Q: What does rVV10 give for a sheet of InSbSe in Pm, monoclinic (2 ML) (remark: doubtful)?
A: The CBM depth below vacuum is 3.92 eV.

Q: What does DFT-r2SCAN give for the (010) surface of Cd4HgS4Te in Cm (4.2 Å film)?
A: The CBM depth below vacuum is 3.68 eV.

Q: What does DFT-r2SCAN give for the (1 1 0) surface of Cd2SSe in I4_1/amd, tetragonal (3.9 Å thin film)?
A: The CBM depth below vacuum is 4.17 eV.

Q: What does sX-LDA give for a sheet of SnPtO4 in C2/m, monoclinic (3 ML)?
A: The CBM depth below vacuum is 5.53 eV.